{"compound": "wurtzite AlN", "space_group": "P63mc", "system": "Ge on Al's site next to Si on Al's site, charge +1, spin 1/2, about Cs symmetry", "method": "r²SCAN on HSE06 geometries", "remark": "this charge is never the stable one", "net spin on all the Al atoms [electrons]": 0.09, "net spin on all the Ge atoms [electrons]": 0.31, "net spin on all the N atoms [electrons]": 0.57, "net spin on all the Si atoms [electrons]": 0.02}